| formula | symmetry | system | theory | volume [Å³ per atom] |
|---|---|---|---|---|
| TaGe | P63/mmc | - | MACE-MPA-0 (machine-learned potential) | 21.8 |
| Ti2CSn MAX phase | P63/mmc | -2% uniaxial strain along [0001] | PET-OMat-S (machine-learned potential) | 14.9 |